First-principles data

PET-OMat-S (machine-learned potential) gives BaPt2As [I-42d] (at 1 GPa) a volume per atom of 28.1 Å^3/atom.

Stillinger-Weber (force field) gives zinc blende cadmium(II) sulfide [F-43m] ((111) plane strained biaxially by +3%) a strain energy per atom of 18.35 meV per atom and a ⟨σ∥⟩ (tension positive) of 3.787 GPa.

r2SCAN predicts that In4Ga3N7 [R3m] has a mass density of 6.605 g/cm³, an average distance from each atom to its closest neighbor of 2.025 Å, a lattice parameter a of 3.380 Å, a c of 58.45 Å and a ⟨d⟩ from the N site to its 4 NNs of 2.078 Å.

r2SCAN+D3(BJ) gives Nb3VO10 [Pm] a calculated band gap of 2.23 eV.

r2SCAN predicts that TiW [Cmmm] has a mass density of 11.98 g/cm³, an average distance from each atom to its closest neighbor of 2.741 Å, a lattice parameter a of 3.174 Å, a cell length b of 4.525 Å, a c of 4.470 Å and a ⟨d⟩ from the Ti site to its 8 NNs of 2.752 Å.

r2SCANh gives HfZr2PbO8 [I-42m] (at 10 GPa) a calculated smallest valence-to-conduction band gap at the same k-point of 3.632 eV.

WC gives Ba4Se3Te [I4/mmm] (-0.5% uniaxial deformation along [110]) a strain energy per atom of 0.150 meV per atom and a uniaxial tensile stress (negative in compression) of -0.216 GPa.

HSE06 gives ScCoIr2B2 [Cccm] (remark: doubtful: the differences between the cells may be largely numerical noise or rounding) an electronic density of states near the Fermi level (within about 0.4 eV) of 0.243 states/eV per atom.